compound & space group & system & functional & remark & result \\
\hline
the reaction CH2CO* → CH2C* + O* on Rh(100) & - & - & rev-vdW-DF2 & - & C-O distance in the transition state (breaking bond) 2.10 Å; magnitude of the transition state's imaginary frequency (rigid slab) 372 cm-1; net Bader charge on the adsorbate in the transition state -0.80 e; zero-point correction to the forward barrier -0.06 eV \\
an N vacancy near the interface of SiO2 on Si3N4 (model 2) & - & 2.2 Å into the amorphous Si3N4 from interface 2, at a site bonded to 3 Si & HSE06 & one site in one model; a metastable level; this method missed its lab check & transition level above valence band of amorphous SiO2 (0/-1) 5.21 eV; transition level below conduction band of amorphous SiO2 (0/-1) 2.26 eV \\
Mo & Im-3m & Si-F pair (Si on Mo's site and F off-centre on a vacant Mo site), 108-site supercell, pair separation 3.28 Å, lattice-site separation 3.15 Å, 2 common host neighbors, F coordinated by 5 Mo & r²SCAN & - & shortest F-Mo distance 2.19 Å; displacement of F off the lattice site 1.04 Å \\
non-crystalline In–Ga–Zn oxide with [In]:[Ga]:[Zn] = 5:1:3 & - & O atom (bonded to 3 In and 1 Zn; 3.43 Å from the defect) at two interstitial H from a split H2 (charge 0; as one H on metal and a hydroxyl; the metals nearest to either H are Zn at 1.7 Å, Zn at 2.0 Å, In at 2.5 Å, In at 2.6 Å and In at 2.6 Å) & LAK on r2SCAN geometries & such values missed their lab check; a learned potential made the glass & quadrupole coupling C_Q of ¹⁷O 1.71 MHz \\